Simulation summary

MACE-MPA-0 (machine-learned potential) run on hexagonal iron germanide [P6/mmm], under biaxial strain of +3% in the (10-10) plane, other dimensions fixed finished: lowest optical phonon frequency at Γ (imaginary shown as negative) = 97.67 cm^-1
PBEsol run on Cd2ZnS2Se [Imm2] finished: lowest optical phonon frequency at Γ (imaginary shown as negative) = 52.32 cm^-1, lattice thermal conductivity (κxx + κyy + κzz)/3 at room temperature = 9.699 W m-1 K-1, average lattice thermal conductivity of the isotopically pure crystal at room temperature = 10.01 W m-1 K-1
PBEsol run on pseudobrookite-type aluminum titanate finished: lowest optical phonon frequency at Γ (imaginary shown as negative) = 169.3 cm^-1, lattice thermal conductivity (κxx + κyy + κzz)/3 at room temperature = 13.28 W m-1 K-1, average lattice thermal conductivity of the isotopically pure crystal at room temperature = 13.32 W m-1 K-1; vs experiment: thermal conductivity 2 W/(m K) (tialite, ceramic, sintered at 1500 C, density only 2.9-3.0 g/cm3)
PBEsol run on TiWTaC3 [Imm2] finished: lowest optical phonon frequency at Γ (imaginary shown as negative) = 112.3 cm^-1
rVV10 run on Ti3Te5Se [R3] finished: lowest optical phonon frequency at Γ (imaginary shown as negative) = 84.88 cm^-1
PBEsol run on Al3Sc2Au2Zn [P-4m2] finished: lowest optical phonon frequency at Γ (imaginary shown as negative) = 61.23 cm^-1
rVV10 run on C6N6O3 [P6_3/m], pressure: 4 GPa finished: lowest optical phonon frequency at Γ (imaginary shown as negative) = 84.97 cm^-1
r2SCAN+D3(BJ) run on 2H-niobium diselenide [P6_3/mmc], biaxial ε∥ = +1.5%, (0001) plane finished: lowest optical phonon frequency at Γ (imaginary shown as negative) = 18.68 cm^-1
r2SCAN run on GaBAs2 [P3m1], biaxial ε∥ = -1.2%, (0001) plane finished: lowest optical phonon frequency at Γ (imaginary shown as negative) = 83.84 cm^-1, lattice thermal conductivity (κxx + κyy + κzz)/3 at room temperature = 54.17 W m-1 K-1, lattice thermal conductivity perpendicular to the c axis at room temperature = 59.86 W m-1 K-1, lattice thermal conductivity parallel to c (300 K) = 42.79 W m-1 K-1, average lattice thermal conductivity of the isotopically pure crystal at room temperature = 55.88 W m-1 K-1
r2SCAN run on ordered Sr0.5Ca0.5Br [R-3m], -3% [1-100] uniaxial strain finished: lowest optical phonon frequency at Γ (imaginary shown as negative) = 38.88 cm^-1
PET-OMat-S (machine-learned potential) run on ordered PtSi0.5Ge1.5 [P3m1], same cell size and shape as Sn2SiGe3 (remark: doubtful: a control may not isolate what it is meant to, or may not be quite as described) finished: lowest optical phonon frequency at Γ (imaginary shown as negative) = 14.31 cm^-1
r2SCAN+D3(BJ) run on Bi4Sb2S3 [P-3m1], biaxial ε∥ = +2.25%, (0001) plane finished: lowest optical phonon frequency at Γ (imaginary shown as negative) = -75.19 cm^-1